When the band of the O-H stretch of OH bonded to Si (one mode per cell) at the reacting site after the step O-HfBr3* + NH3 → O-HfBr2(NH2)* + HBr (earlier: HfBr4 binds at O-H and loses Br as HBr) on alpha-cristobalite SiO₂ (101) surface carrying 4.9 × 10¹⁴ single silanols/cm² (1.6 nm² cell) is calculated with PBEsol (remark: another conformer than in r2SCAN+rVV10; the product may have lower forms), the mean length of the stretching bonds is 0.976 Å.